{"compound": "GaCuNiRh", "system": "film with its surfaces parallel to the (110) planes, about 8 Å thick, with Mn for the outermost Cu", "method": "HSE06", "magnetic moment per atom [Bohr magnetons per atom]": 0.6}
{"compound": "MnTeMoO6", "system": "neutral O vacancy (site 3 of 3) in a sheet, 36-atom cell", "method": "r2SCAN+rVV10", "remark": "doubtful", "EA [eV]": 4.8}
{"compound": "FePt3Ga", "space_group": "C2/c", "method": "r2SCAN", "density of electronic states g(E) within roughly 0.2 eV on either side of the Fermi level [states/eV per atom]": 0.410, "near-E_F spin polarization [%]": -24.80, "largest local magnetic moment (spin contribution) [Bohr magnetons]": 3.410}
{"compound": "Al4CO4", "space_group": "Cmc21", "system": "P substituting for Al (site 1 of 3), 12.5% P", "method": "WC", "calculated largest energy gap near the Fermi level [eV]": 2.679, "calculated E_gap (HOMO-LUMO) [eV]": 2.679}
{"compound": "(010)-oriented Mg2CaS3 surface", "space_group": "Immm", "system": "13.5 Å film", "method": "SCAN+rVV10", "ionization potential [eV]": 5.5}
{"compound": "Cu11NiPt4", "space_group": "Fmmm", "method": "r2SCAN+SOC", "density of electronic states g(E) within roughly 0.4 eV on either side of the Fermi level [states/eV per atom]": 0.616}
{"compound": "Ga2InBaGe", "space_group": "C2", "method": "PBEsol", "density of electronic states g(E) within roughly 0.4 eV on either side of the Fermi level [states/eV per atom]": 0.365}
{"compound": "LiP", "space_group": "P21/c", "system": "(010) surface, 12.3 Å film", "method": "r2SCAN", "average distance from each atom to its closest neighbor [Å]": 2.365, "film thickness measured between the outermost atomic centers [Å]": 11.22, "minimum atomic pair distance r_min [Å]": 2.103}